Computed values

Within GGA-PBE, a (11-20) slab of TaNbCN (P3m1) (4.5 Å film) is found to have a surface energy of 2.78 J/m².
A (1 1 0) slab of B3 aluminium antimonide (10.9 Å film) was studied in SevenNet-0 (machine-learned potential), where its surface energy equals 0.46 J/m².
Within DFT-LDA, a (0 1 0) slab of ordered Hf<sub>0.5</sub>Zr<sub>0.5</sub>O<sub>2</sub> (P2<sub>1</sub>/c) (9.7 Å film) (remark: doubtful: it includes the strain energy of another functional's geometry) is found to have a surface energy of 1.59 J/m².
Within GGA-PBE, the (11-20) surface of MgHgS2 (R3m) (4.1 Å film) is found to have a surface energy of 0.24 J/m².